Calculated properties

gaseous WCl5(NEtMe), name: pentachloro(ethylmethylamido)tungsten by ωB97X-D3(BJ) -> widest Cl–W–N angle 176 degrees
gaseous WCl5(NHMe)⁻, doublet, anion of: pentachloro(methylamido)tungsten by ωB97X-D3(BJ) -> widest Cl–W–N angle 173 degrees